Calculated properties

Within optB86b-vdW, a bilayer of GaSe-type Ga2SeTe (Se-Ga-Ga-Te from the bottom) midway between AbbA BaaB and AbbA CbbC stacking (sites lettered from the bottom, anions in capitals) (remark: not checked against measurements; sensitive to the choice of valence shells) is found to have an energy relative to AbbA BaaB stacking of 14.75 meV per unit cell and an interlayer spacing between the facing atomic planes of 3.435 Å.

a bilayer of GaSe-type GaInS2 (S-Ga-In-S from the bottom) on GaSe-type GaInS2 (S-In-Ga-S from the bottom) in AbbA AccA stacking (sites lettered from the bottom, anions in capitals) was studied in LDA (remark: not checked against measurements), where its energy relative to AbbA BaaB stacking equals 63.09 meV per unit cell and its interlayer spacing between the facing atomic planes equals 3.724 Å.